compound	symmetry	case	functional	result
Ag2Zn3Al2	C2/m	Cd substituting for Al, 1 in 8	PBEsol+D3(BJ)	DOS near EF (about ±0.4 eV) 0.323 states/eV per atom
AgPd2V	P4/mmm, No. 123	substitutional copper on the palladium site (Cu_{Pd}), sublattice concentration 1/16	HSEsol	DOS near EF (about ±0.4 eV) 0.571 states/eV per atom
Mo5Ti4	I4/mmm, No. 139	-	r2SCAN meta-GGA	DOS near EF (about ±0.4 eV) 1.087 states/eV per atom
Ru4Zr5Hf	P4/mmm, No. 123	substitutional platinum on the ruthenium site (Pt_{Ru}) (site 1 of 2), 12.5% Pt substitution	GGA-PBEsol	DOS near EF (about ±0.4 eV) 0.647 states/eV per atom
MgY3Cu8	Cm	neutral Cu vacancy (site 4 of 4), 36-atom cell	r2SCAN+D3(BJ)-ATM	DOS near EF (about ±0.4 eV) 0.571 states/eV per atom
Pt3Mg	Cmmm, No. 65	-	r2SCAN+SOC	DOS near EF (about ±0.4 eV) 0.626 states/eV per atom
Fe2Pt5Pd5	C2/m	Zn substituting for Pd (next to 2 Fe, 4 Pd and 6 Pt), 1 in 15	DFT-LDA	DOS near EF (about ±0.4 eV) 0.956 states/eV per atom; spin polarization near EF -13.56 %; net spin magnetic moment per cell 25.51 μ_B; highest spin magnetic moment among all atomic sites 3.200 μ_B
Li10ZnAgCu2	C2	-	HSE06 hybrid DFT	DOS near EF (about ±0.4 eV) 0.317 states/eV per atom; energy of mixing ΔE_mix (reference states: Li5AgCu and Li5ZnCu, both in space group Imm2) -4.554 meV atom⁻¹